Crystal  Space group  System  Theory  Remark  Result  experimental value
IIn2P  R3m, No. 160  on the lattice of In2PBr  PBE+D3(BJ)  -  hole effective mass mh* harmonically averaged over directions 0.406 m0  -
Cd2BeSe3  P3m1  -  r2SCAN+D3(BJ)  -  hole effective mass mh* harmonically averaged over directions 0.319 m0  -
Cl12Cs4SnTi  P4/mmm, No. 123  -  GLLB-SC  doubtful  hole effective mass mh* harmonically averaged over directions 2.433 m0  -
Ge2MgO7Sr2 melilite  -  -0.5% uniaxial strain along [001]  DFT-PBE  doubtful  hole effective mass mh* harmonically averaged over directions 5.550 m0  -
AlGa2In3N6  P31m, No. 157  +1.5% uniaxial strain along [0001]  DFT-PBEsol  -  hole effective mass mh* harmonically averaged over directions 0.219 m0; ΔE vs. the undeformed cell 2.499 meV per atom; uniaxial stress σ (positive in tension) 4.042 GPa  -
W4SSe6Te  Cm  -  GFN1-xTB (tight binding)  -  hole effective mass mh* harmonically averaged over directions 0.869 m0  -
Al2As3Ga2Sb  Cm, No. 8  -  DFT (r2SCAN)  -  hole effective mass mh* harmonically averaged over directions 0.144 m0  -
HfLi2PbSe4  Pmm2, No. 25  at 1 GPa  DFT (LDA)  doubtful: the gap is so narrow that the bands may be inverted  hole effective mass mh* harmonically averaged over directions 0.411 m0  -
Hf2TiS6  P-3m1  +1.6% biaxial strain in the (0001) plane, other dimensions held  optB88-vdW  -  hole effective mass mh* harmonically averaged over directions 0.655 m0  -
BaCl6Sr2  P-6, No. 174  -4.5% biaxial strain in the (0001) plane  DFT-PBEsol  -  hole effective mass mh* harmonically averaged over directions 1.179 m0; ΔE vs. the undeformed cell 27.06 meV per atom; mean in-plane stress (negative in compression) -3.910 GPa  -
KS2Y  R-3m, No. 166  -  DFT (r2SCAN)  -  hole effective mass mh* harmonically averaged over directions 0.602 m0  -
O4TaY  I-4m2, No. 119  on the lattice of ScTaO4  DFT (r2SCAN)  -  hole effective mass mh* harmonically averaged over directions 2.166 m0  -
tetragonal BiBrO  -  +0.75% uniaxial strain along [100]  DFT (LDA)  doubtful  hole effective mass mh* harmonically averaged over directions 1.057 m0  -
AsO4P  Cmcm, No. 63  -  DFT-PBE  -  hole effective mass mh* harmonically averaged over directions 0.576 m0; VRH shear modulus G 45.39 GPa; aggregate Young's modulus Y (VRH) 114.1 GPa  -
GeO8SiSn2  Pm, No. 6  -  DFT-PBEsol  -  hole effective mass mh* harmonically averaged over directions 1.512 m0; VRH shear modulus G 111.9 GPa; aggregate Young's modulus Y (VRH) 286.9 GPa; Poisson's ratio from the Hill-averaged bulk and shear moduli 0.282; polycrystalline longitudinal sound velocity 7.702 km s⁻¹  -
S2Se2SnTi  P3m1, No. 156  -  GLLB-SC  -  hole effective mass mh* harmonically averaged over directions 0.258 m0  -
Ca2O6SnTi  Pmm2, No. 25  at 16 GPa  DFT-PBE  doubtful  hole effective mass mh* harmonically averaged over directions 1.458 m0  -
InN3ScY  C2/m, No. 12  at 12 GPa  GLLB-SC  -  hole effective mass mh* harmonically averaged over directions 0.643 m0  -
AlGa5N6  R3, No. 146  -2.4% biaxial strain in the (0001) plane  DFT (LDA)  -  hole effective mass mh* harmonically averaged over directions 0.533 m0  -
Al3As2P  Imm2, No. 44  +2% uniaxial strain along [010]  DFT (r2SCAN)  -  hole effective mass mh* harmonically averaged over directions 0.297 m0; ΔE vs. the undeformed cell 3.296 meV per atom; uniaxial stress σ (positive in tension) 2.374 GPa  -
In3GaS4  P3m1  on the lattice of In3GaSe4  PBEsol+D3  -  hole effective mass mh* harmonically averaged over directions 0.444 m0  -
HfSSe  P3m1, No. 156  -  r2SCAN+rVV10  -  hole effective mass mh* harmonically averaged over directions 0.324 m0; VRH shear modulus G 25.96 GPa; aggregate Young's modulus Y (VRH) 63.18 GPa; elastic constant C11 140.7 GPa; elastic constant C12 27.86 GPa  -
BiSbTe3  Pnma  -  RPBE  -  hole effective mass mh* harmonically averaged over directions 0.167 m0  BiSbTe3 (R-3m): hole mass = 0.14 m_e (single crystal, cyclotron mass, field normal to sample surface, p-type metallic sample, Shubnikov-de Haas oscillations)
BaO6PbSn2  Amm2, No. 38  +3% biaxial strain in the (001) plane  DFT-PBE  doubtful: the gap is so narrow that the bands may be inverted  hole effective mass mh* harmonically averaged over directions 1.549 m0  -
BaCaSn2O6  P4/mmm  -  DFT (r2SCAN)  doubtful  hole effective mass mh* harmonically averaged over directions 1.118 m0  -
In2GeSiO7  Cm  -1.5% biaxial strain in the (001) plane  DFT (LDA)  -  hole effective mass mh* harmonically averaged over directions 2.093 m0  -
AlGaInS6Sc  R3, No. 146  -  DFT-PBE  -  hole effective mass mh* harmonically averaged over directions 0.922 m0  -
GeO6Si2  C2, No. 5  +2.4% biaxial strain in the (001) plane, other dimensions held  DFT-PBEsol  doubtful  hole effective mass mh* harmonically averaged over directions 3.457 m0  -
Ca2OS  P-4m2, No. 115  -  LDA (VWN)  doubtful  hole effective mass mh* harmonically averaged over directions 0.755 m0  -
Hf2O8SnZr  P1, No. 1  +2.4% uniaxial strain along [001], other dimensions held  vdW-DF-C09  doubtful  hole effective mass mh* harmonically averaged over directions 2.721 m0  -
GeN8Si5  Pm, No. 6  -0.75% biaxial strain in the (001) plane  DFT-PBE  -  hole effective mass mh* harmonically averaged over directions 1.127 m0; ΔE vs. the undeformed cell 1.697 meV per atom; mean in-plane stress (negative in compression) -3.280 GPa  -
C5GeSi4  I-4m2, No. 119  -2.4% uniaxial strain along [110]  r2SCAN+D3(BJ)  -  hole effective mass mh* harmonically averaged over directions 0.454 m0; ΔE vs. the undeformed cell 6.302 meV per atom; uniaxial stress σ (positive in tension) -7.812 GPa  -